Relaxed structures from a DFT study of the reaction Ti(CH3)Cl3* → Ti(CH3)Cl2* + Cl* on Al-terminated γ-TiAl(110) precovered with 6.6 C2H5 per nm²

They can include metastable forms and reference structures, such as a clean host or a free molecule. Learned potentials proposed many of the starting structures, and made any amorphous part.

A slab (Al48C18H45Ti36), relaxed in rev-vdW-DF2 with the first 48 atoms held:
147
Lattice="12.1905 0 0 -4.0635 11.2331 0 0 0 27.5" pbc="T T F"
Al 0 1.404 6
Al 4.064 1.404 6
Al 8.127 1.404 6
Al 0 4.212 6
Al 4.064 4.212 6
Al 8.127 4.212 6
Al 0 7.021 6
Al 4.064 7.021 6
Al 8.127 7.021 6
Al 0 9.829 6
Al 4.064 9.829 6
Al 8.127 9.829 6
Ti 2.032 0 7.404
Ti 6.095 0 7.404
Ti 10.159 0 7.404
Ti 2.032 2.808 7.404
Ti 6.095 2.808 7.404
Ti 10.159 2.808 7.404
Ti -2.032 5.617 7.404
Ti 2.032 5.617 7.404
Ti 6.095 5.617 7.404
Ti -2.032 8.425 7.404
Ti 2.032 8.425 7.404
Ti 6.095 8.425 7.404
Al 0 1.404 8.808
Al 4.064 1.404 8.808
Al 8.127 1.404 8.808
Al 0 4.212 8.808
Al 4.064 4.212 8.808
Al 8.127 4.212 8.808
Al 0 7.021 8.808
Al 4.064 7.021 8.808
Al 8.127 7.021 8.808
Al 0 9.829 8.808
Al 4.064 9.829 8.808
Al 8.127 9.829 8.808
Ti 2.032 0 10.212
Ti 6.095 0 10.212
Ti 10.159 0 10.212
Ti 2.032 2.808 10.212
Ti 6.095 2.808 10.212
Ti 10.159 2.808 10.212
Ti -2.032 5.617 10.212
Ti 2.032 5.617 10.212
Ti 6.095 5.617 10.212
Ti -2.032 8.425 10.212
Ti 2.032 8.425 10.212
Ti 6.095 8.425 10.212
Al 0.009 1.41 11.619
Al 4.055 1.382 11.633
Al 8.142 1.402 11.622
Al 0.011 4.247 11.638
Al 4.061 4.195 11.57
Al -0.012 7.034 11.607
Al 8.129 6.991 11.603
Al 4.058 7.056 11.624
Al -0.003 9.815 11.586
Al 8.139 9.786 11.628
Al 8.143 4.195 11.685
Al 4.052 9.875 11.658
Ti 2.036 2.822 12.935
Ti 10.244 0.013 12.992
Ti 6.073 2.742 13.039
Ti 6.022 5.544 12.962
Ti 2.091 5.659 12.957
Ti 6.036 8.456 13.001
Ti -2.058 11.172 12.984
Ti 6.032 0.003 13.097
Ti 10.23 2.836 13.051
Ti -2.044 8.341 13.118
Ti 2.029 8.516 13.07
Ti -1.976 5.6 13.161
Al 7.801 6.952 14.225
Al 8.227 1.383 14.288
Al 4.021 4.195 14.252
Al 0.19 7.025 14.269
Al -0.131 9.871 14.265
Al 0.299 1.364 14.607
Al 8.111 4.147 14.649
Al 0.154 4.211 14.623
Al 8.072 9.755 14.624
Al 3.721 1.424 14.674
Al 4.255 7.001 14.651
H 2.56 9.003 14.99
C 1.813 9.864 15.032
H -2.354 7.873 15.081
Al 5.068 9.976 15.114
H 2.444 10.818 15.052
H -2.167 6.049 15.237
C -1.598 7.033 15.247
C 1.172 9.756 16.446
H 11.122 0.675 16.548
C -0.257 1.414 16.541
H 1.315 5.458 16.493
H 8.245 7.079 16.526
H 0.068 9.886 16.464
C 0.761 4.503 16.557
C 3.827 6.91 16.636
C 8.231 9.289 16.616
C 3.936 1.633 16.672
H -0.766 2.378 16.675
H 5.622 3.012 16.715
H 1.564 3.75 16.651
C 8.154 4.249 16.68
H 2.729 7.009 16.709
C -1.181 7.266 16.727
H 6.089 1.33 16.854
H 3.199 2.412 16.935
H 3.872 4.731 16.911
H 6.671 7.765 16.909
H -1.161 8.341 16.934
H 1.373 8.769 16.883
H -2.894 9.414 16.868
H 7.146 4.568 16.997
H 8.832 5.071 16.97
H -0.193 6.86 16.976
H 8.025 2.088 17.052
H 4.246 7.795 17.137
C 7.75 7.913 17.067
C 5.029 10.215 17.122
H 1.548 10.534 17.117
H 3.591 0.723 17.19
C 5.317 2.052 17.158
H 7.709 10.055 17.203
H 5.632 11.137 17.196
H 9.639 2.762 17.276
C 8.571 2.975 17.416
H 5.38 5.549 17.36
C 4.283 5.649 17.371
H -1.9 6.809 17.422
H 1.358 0.286 17.516
H 5.698 9.408 17.46
H -1.188 4.707 17.598
C 0.706 1.152 17.697
C -0.132 4.484 17.81
H 1.367 2.008 17.883
H 3.255 11.212 17.939
H 7.957 7.712 18.135
C 3.895 10.341 18.139
H 3.26 9.446 18.181
H 5.374 2.159 18.256
H -0.115 3.506 18.305
H 3.961 5.638 18.427
H 8.386 3.038 18.503
H 0.159 0.954 18.638
H 0.207 5.218 18.56
H 4.31 10.487 19.151
